Task: estimate the DD-RSH-CAM result for the Si$_{\mathrm{i}}$ defect in orthorhombic ZrO$_{2}$ [Pca2$_{1}$, #29] (remark: the guest may have taken a host atom's site).
Answer: nearest-neighbour Si–Zr distance, charge state -4 2.43 Å